DFT results

| compound | space group | case | theory | result | expt. |
|---|---|---|---|---|---|
| tetragonal La<sub>3</sub>Sb<sub>4</sub>Sc<sub>4</sub>Y | I4mm | [001]–[100] shear strain: +3.6% | r²SCAN | lowest optical phonon at the zone centre (negative if imaginary) 75.17 cm⁻¹ | - |
| orthorhombic InScSe<sub>2</sub> | Amm2 | at the lattice parameters of PrInSe<sub>2</sub> | SevenNet-0 (machine-learned potential) | lowest optical phonon at the zone centre (negative if imaginary) -56.59 cm⁻¹ | - |
| triclinic LaO<sub>4</sub>Y | P1 | +4.5% isotropic strain within the (010) plane | r²SCAN | lowest optical phonon at the zone centre (negative if imaginary) 105.0 cm⁻¹; mean electronic relative permittivity 3.909; long-wavelength refractive index (mean over directions) 1.977 | - |
| 2H-carborundum | - | - | GGA-PBEsol | lowest optical phonon at the zone centre (negative if imaginary) 253.3 cm⁻¹; mean lattice thermal conductivity at 300 K 500.8 W/(m K); lattice thermal conductivity across the c axis at 300 K 522.9 W/(m K); lattice thermal conductivity along the c axis at 300 K 456.5 W/(m K); mean lattice thermal conductivity at 300 K with a single isotope of each element 566.5 W/(m K) | SiC (4H, P63mc): thermal conductivity = 345 W/(m K) (single crystal, along c, 300 K, semi-insulating); SiC (hexagonal α, P63mc): thermal conductivity = 490 W/(m K) (single crystal, in the basal plane, 298 K); SiC (α, P63mc): thermal conductivity = 500 W/(m K) (298 K) |
| trigonal CsInO<sub>8</sub>W<sub>2</sub> | P-3m1 | -2% isotropic strain within the (10-10) plane | r²SCAN | lowest optical phonon at the zone centre (negative if imaginary) -48.50 cm⁻¹; mean electronic relative permittivity 2.744; long-wavelength refractive index (mean over directions) 1.657 | - |
| tetragonal Hf<sub>4</sub>Pd | I4/mmm | at the lattice parameters of Ti<sub>4</sub>Pd | PET-MAD-S 1.6 (machine-learned potential) | lowest optical phonon at the zone centre (negative if imaginary) 96.21 cm⁻¹ | - |
| rhombohedral Fe<sub>2</sub>IKO<sub>6</sub> | R3 | - | SevenNet-0 (machine-learned potential) | lowest optical phonon at the zone centre (negative if imaginary) 101.3 cm⁻¹ | - |
| rhombohedral GaRuSr<sub>2</sub> | R3m | - | HSE | lowest optical phonon at the zone centre (negative if imaginary) 70.74 cm⁻¹ | - |
| Hg5SSeTe3 | R3m, no. 160 | +1% [0001] uniaxial strain | SevenNet-l3i5 (machine-learned potential) | lowest optical phonon at the zone centre (negative if imaginary) 13.96 cm⁻¹ | - |
| monoclinic AlB<sub>2</sub>GaP<sub>4</sub> | Pm | -1.6% isotropic strain within the (100) plane | HSE | lowest optical phonon at the zone centre (negative if imaginary) 87.83 cm⁻¹ | - |
| β-copper tetraiodomercurate | - | uniaxial strain ∥ [001]: -1.5% | HSE | lowest optical phonon at the zone centre (negative if imaginary) 38.97 cm⁻¹ | - |
| rhombohedral BaCa<sub>2</sub>I<sub>6</sub> | R-3m | at the lattice parameters of BaPb<sub>2</sub>I<sub>6</sub> | r2SCAN+rVV10 | lowest optical phonon at the zone centre (negative if imaginary) 13.43 cm⁻¹ | - |